monoclinic (P21/c) ZrO2 with Er on 6.25% of the cation sites and compensating vacancies on 1.56% of the O sites, clamped to the polar phase's (001) plane at 0% biaxial strain, in its own lowest orientation, one quasi-random Zr30Er2O63 cell by r2SCAN+rVV10 -> mean Z* of Er 3.89 e, mean Z* of Zr 5.26 e, mean Z* of O -2.63 e